Calculated properties

AlB4N5 [Imm2, #44], V_Al×, pure-element reservoirs, 50-atom supercell / r²SCAN / E_f 6.08 eV
RbAg3Se2 [C2/m, #12], Se_i×, pure-element reservoirs, 36-atom supercell / r²SCAN / E_f 1.06 eV
BaCuAs [P213, #198], V_Cu×, pure-element reservoirs, 24-atom supercell / HSE (remark: doubtful: it includes the strain energy of another functional's geometry) / E_f 1.19 eV
Pd2AuSn [P4/mmm, #123], O_i×, pure-element reservoirs, 32-atom supercell / BEEF-vdW (remark: doubtful: it relaxed to a cell whose proportions differ from the given one's by over 8%) / E_f -0.22 eV